the second intermediate in the aqueous oxidation of the Cd-Te bond of Cd(OH)(H2O)2-TeH (a cluster model of CdTe) by Br2, 3 further explicit waters, etchant at 1 mol/L, multistep oxidation; at this point: with the bond whole and no new group other than water on the metal after the oxidant has split by B3LYP-D4/C-PCM => Cd-Te distance (bond to the leaving group) 3.062 Å